First-principles data

r2SCAN+rVV10 predicts that the 10-cation-layer free-standing (0001) slab of hexagonal wurtzite ZnO (P63mc) (2×2 cell (36 Å²), adsorbed ion pairs at 2 per cell, F⁻ on the positive face, H⁺ on the negative face) (remark: not checked against measurements; rough) has a ΔE(S→T) of 2.5 eV.